DFT results

| Crystal | Symmetry | Theory | Formation energy from the elements [eV atom⁻¹] |
|---|---|---|---|
| CdIn | Fd-3m | DFT-PBEsol | 0.1 |